Simulation summary

1. Cd7S4Se3 (No. 146), As atom occupying a S lattice site (AsS) (site 1 of 2), 1 out of 8: TM (remark: doubtful) net magnetic moment of the simulation cell (spin only) 1 μ_B, largest atomic spin magnetic moment 0.153 μ_B